Computed values

We ran r2SCAN+rVV10//rev-vdW-DF2 on CuCp adsorbed on Al/Cu-terminated η2-CuAl(001) (axes b < c < a) (remark: the same calculation in rev-vdW-DF2 missed its lab check) and found that its formation energy, ΔE_form, using solid Cu, CH4 gas and H2 gas as references is 5.90 eV.